First-principles data

According to r²SCAN+rVV10, the Co_Fe defect in NaFeO2 (Pc, monoclinic) (1 out of 8) has a net spin moment of the cell of 1 μB and a largest spin moment on one atom of 3.681 μB.
According to r²SCAN, the Al_In defect in InFeB2O6 (R-3, rhombohedral) (1 out of 4) (remark: not the ground state) has a net spin moment of the cell of 20 μB and a largest spin moment on one atom of 4.146 μB.
At the rVV10 level, the Te_I defect in AuI (Cmme, orthorhombic) (1 out of 16) (remark: doubtful: the moment doesn't fit the electron count, so bands are partly filled on this k-mesh) shows a net spin moment of the cell of 0.704 μB and a largest spin moment on one atom of 0.257 μB.
According to r²SCAN, the Sb_Mg defect in MgVO3 (Cmcm, orthorhombic) (25% Sb doping) has a net spin moment of the cell of 5 μB and a largest spin moment on one atom of 1.459 μB.
According to GGA-PBEsol, P substituting for O in zircon-type LuVO4 (I41/amd) (1 in 24) has a net spin moment of the cell of 1 μB and a largest spin moment on one atom of 0.323 μB.
At the r²SCAN level, the Zn_Mn defect (site 3 of 3) in Mn7Fe9 (Pm-3m, cubic) (1 out of 14) (remark: doubtful) shows a net spin moment of the cell of 62.86 μB.
At the vdW-DF-C09 level, the Rb_Ba defect (6-fold site) in Ba3V2O8 (R-3m, rhombohedral) (1 out of 6) shows a net spin moment of the cell of 1 μB and a largest spin moment on one atom of 0.288 μB.
According to GGA-PBEsol, the Ni_Al defect (site 2 of 3) in GaAl5P6 (R3, rhombohedral) (1 out of 20) (remark: doubtful: the moment doesn't fit the electron count, so bands are partly filled on this k-mesh) has a net spin moment of the cell of 2.5 μB and a largest spin moment on one atom of 0.955 μB.
At the vdW-DF level, the V_In[0] defect (site 5 of 5) in In5GaP4Sb2 (P3m1, trigonal) (36-atom supercell) (remark: doubtful: the moment doesn't fit the electron count, so bands are partly filled on this k-mesh) shows a net spin moment of the cell of 0.544 μB and a largest spin moment on one atom of 0.235 μB.
According to MS1, the Co_Pt defect (6-fold site) in RbPt2S3 (R-3m, rhombohedral) (1 out of 8) has a net spin moment of the cell of 0.999 μB and a largest spin moment on one atom of 0.778 μB.
According to r²SCAN, the Zn_Li defect in LiFeTi2O6 (R3, rhombohedral) (1 out of 4) (remark: not the ground state) has a net spin moment of the cell of 19 μB and a largest spin moment on one atom of 3.996 μB.
At the LDA level, the P_Si defect in SiCl2 (Pnma, orthorhombic) (1 out of 8) (remark: doubtful) shows a net spin moment of the cell of 0.204 μB and a largest spin moment on one atom of 0.016 μB.